DFT results

1. TiRhCo2 in P4/mmm, Au substituting for Rh, 1 in 8: HSE density of states within about 0.4 eV of the Fermi energy 0.469 states/eV per atom
2. Mg₂Ag₂In in P4/mbm, No. 127, (100) slab, d_slab = 11.3 Å: mBEEF (remark: doubtful: it includes the strain energy of another functional's geometry) surface formation energy 0.85 J/m²
3. MnCoAl₂ in Fm3̄m, No. 225, neutral Al vacancy defect (Vac(Al)), 32 atoms per supercell: PBEsol+DMFT maximum PM-phase persistent d-shell moment 3.228 Bohr magnetons, highest instantaneous on-site magnetic moment of the d electrons 3.428 Bohr magnetons
4. double perovskite Ca₃TeO₆, Ag-on-Ca substitution (Ag(Ca)) (6-fold site), on 1 of 12 sublattice sites: HSE unit-cell parameter a 5.526 Å, cell length b 5.758 Å, c-axis length 9.804 Å, mean dopant–neighbour distance over the 6 closest atoms 2.324 Å, relative variation of the volume per atom -0.223 %
5. Sr2SnTiO6 in Fm-3m: HSE calculated Eg 4.89 eV
6. Au₃In₂Sb in C2/m, No. 12: GGA-PBEsol (remark: doubtful) density of states within about 0.4 eV of the Fermi energy 0.383 states/eV per atom
7. Sr₂AlNbO₆ in Fm3̄m, No. 225, Be-on-Al substitution (Be(Al)), on 1 of 4 sublattice sites: HSE calculated largest energy gap near the Fermi level 4.337 eV, calculated HOMO-LUMO gap 0.000 eV
8. CrSeI in Pmmn, No. 59, free-standing 2D crystal, 2 layers thick: PBEsol+DMFT maximum PM-phase persistent d-shell moment 3.276 Bohr magnetons, highest instantaneous on-site magnetic moment of the d electrons 3.473 Bohr magnetons
9. PdNiSb₄ in P2₁/c, No. 14: GAM density of states within about 0.4 eV of the Fermi energy 0.496 states/eV per atom
10. VMo₂NbSe₈ in P6̄m2, No. 187, neutral Mo vacancy defect (Va(Mo)), 36 atoms per supercell: PBEsol+DMFT maximum PM-phase persistent d-shell moment 0.696 Bohr magnetons, highest instantaneous on-site magnetic moment of the d electrons 1.935 Bohr magnetons
11. MgRuO4 in P2/c: GGA-PBEsol atomic volume 10.6 Å3/atom
12. MgIrGe in P4/nmm, No. 129, (100) slab, d_slab = 12.2 Å: HSE03 calculated Eg 0.00 eV
13. V2Se3SN6Cl4 in P1: r2SCAN+D3(BJ) density 3.280 g/cm^3, mean NN distance 1.846 Å, unit-cell parameter a 5.673 Å, cell length b 7.048 Å, c-axis length 7.808 Å, S–neighbour distance averaged over the 2 closest atoms 1.557 Å
14. AlB₂, (112̄0) slab, thickness ~8 Å, Zr replacing the outermost Al atoms: HSE density of states within about 0.2 eV of the Fermi energy 0.220 states/eV per atom
15. AlB₂As₃ in P3m1, No. 156, neutral Al vacancy defect (Vac(Al)), relative to the pure elements, supercell of 54 atoms: HSE (remark: doubtful: it includes the strain energy of another functional's geometry) defect formation enthalpy ΔHf 1.45 eV
16. ScVO3 in Pnma, neutral V vacancy, 40-atom cell: r2SCAN+rVV10 net spin magnetisation per cell 11 Bohr magnetons, largest atomic spin magnetic moment 1.570 Bohr magnetons